In the lab, VO2 (P21/c) shows a work function of 4.81 eV.
Task: estimate the DFT (LDA) result for a (0 0 1) slab of VO2(R) (6.8 Å film).
Answer: work function 4.7 eV